Within PBEsol, B2 RuAl (No. 221) is found to have an incompressibility of 221 GPa. In experiments on RuAl (Pm-3m), the bulk modulus is 208 GPa.

zinc blende GaN (No. 216) was studied in PBEsol, where its incompressibility equals 188 GPa. In the lab, GaN (hexagonal) shows a bulk modulus of 210 GPa (derived from measured elastic constants, Brillouin scattering).

Ti3Se (No. 63) was studied in MACE-MPA-0 (machine-learned potential), where its incompressibility equals 139 GPa.

Within PBEsol, La2RhC (No. 71) is found to have an incompressibility of 49 GPa.

Within PET-OMAD-S (machine-learned potential), RbScSe2 (No. 166) is found to have an incompressibility of 42 GPa.

Within PBEsol+D3(BJ), H5NBr2 (Imm2) is found to have an incompressibility of 18 GPa.

Within PBEsol, chalcopyrite AgAlS2 is found to have an incompressibility of 75 GPa.

Within vdW-DF2, Co2AlSi (No. 225) is found to have an incompressibility of 173 GPa.

Within PET-MAD-S 1.6 (machine-learned potential), BaRaPd2O6 (No. 156) is found to have an incompressibility of 73 GPa.

Within PET-OMAD-S (machine-learned potential), CaAg5 (No. 216) is found to have an incompressibility of 80 GPa.

Within PET-OMAD-S (machine-learned potential), ZrPd6Sb (No. 123) is found to have an incompressibility of 160 GPa.

ZrTiMoCu (No. 216) was studied in PET-MAD-S 1.6 (machine-learned potential), where its incompressibility equals 134 GPa.

Pb2MgSnTe4 (No. 160) was studied in PET-MAD-S 1.6 (machine-learned potential), where its incompressibility equals 40 GPa.

MoAl2 (Cmmm) was studied in PBEsol, where its incompressibility equals 151 GPa.

Within PET-OMat-S (machine-learned potential), MgBeZn4Te6 (No. 156) is found to have an incompressibility of 43 GPa.

Sn3Si11 (No. 119) was studied in PBEsol, where its incompressibility equals 78 GPa.

Within HSE06, B4P2BiSb (No. 115) is found to have an incompressibility of 130 GPa.

Within PBEsol, Mg2Zr2Ag (No. 139) is found to have an incompressibility of 72 GPa.

Within MACE-MPA-0 (machine-learned potential), YSc3O8 (No. 8) is found to have an incompressibility of 168 GPa.

Within SevenNet-l3i5 (machine-learned potential), HgBe3S3Te (R3m) is found to have an incompressibility of 19 GPa.

Within PET-OMat-S (machine-learned potential), ScInPbI6 (No. 149) is found to have an incompressibility of 11 GPa.

Within r²SCAN, LaY3Se8 (No. 8) is found to have an incompressibility of 61 GPa.

V2TaNbC4 (Pmmm) was studied in PBEsol, where its incompressibility equals 320 GPa.

VIrSi (No. 216) was studied in PBEsol, where its incompressibility equals 220 GPa.

Within HSE06, Cs2Rb2TlBr5 (C2) is found to have an incompressibility of 12 GPa.

Pb5SSe2Te2 (No. 160) was studied in PBEsol, where its incompressibility equals 51 GPa.

Within rev-vdW-DF2, SrSn2Te3 (No. 164) is found to have an incompressibility of 40 GPa.

ZnAsP (No. 24) was studied in HSE06, where its incompressibility equals 56 GPa.

CdZn2SeTe2 (No. 119) was studied in Stillinger-Weber (force field), where its incompressibility equals 56 GPa.

RuNi2Cu (No. 187) was studied in PBEsol, where its incompressibility equals 232 GPa.

Within PET-OMat-S (machine-learned potential), Pt4I3Br5 (P1) is found to have an incompressibility of 4 GPa.

Hf4AuGa (I422) was studied in PET-MAD-S 1.6 (machine-learned potential), where its incompressibility equals 117 GPa.